| Compound | Case | Theory | Remark | Result |
|---|---|---|---|---|
| Mn-for-Al substitution at the CSL interface of IrAl(110) and WC-type TaN(0001) (Ta-terminated) | one solute atom per 1.14 nm², matched at 9:16 surface cells, rotated by 5.9°, TaN strained by -0.4% and -4.2% | RPBE | the same calculation in r2SCAN missed its lab check; an idealized interface, with no sites tried inside the TaN; the conductor would break within itself first | Rice-Wang change in cleavage work per impurity atom (negative when embrittling), impurity left on the TaN side of the cleaved interface 2.61 eV |
| Pd at the Σ7 (321)/[-111] symmetric tilt GB in bcc Mo | substituting for Mo 2.0 Å from the boundary plane, one solute atom per 0.93 nm² | DFT (r2SCAN) | this method missed its lab check | solute segregation energy, referenced to a substitutional site in bulk Mo (negative values favour segregation) -0.68 eV |
| gas-phase dissociation AlCl2(hmds)⁺ → AlCl2⁺ + hmds | hmds: bis(trimethylsilyl)amido | ωB97M-V//ωB97X-D3(BJ) | not checked against measurements | E_diss at 0 K 4.17 eV |
| adsorbate-free Rh(111) surface | ordered monolayer of the amine C8H19N (R-NH2 → RNH2*, R = octyl), 4.6 molecules per nm², 2 per cell | optB88-vdW on rev-vdW-DF2 geometries | not checked against measurements | average reaction energy per adsorbate (uncoated surface and gas as reference, negative = favourable) -1.86 eV |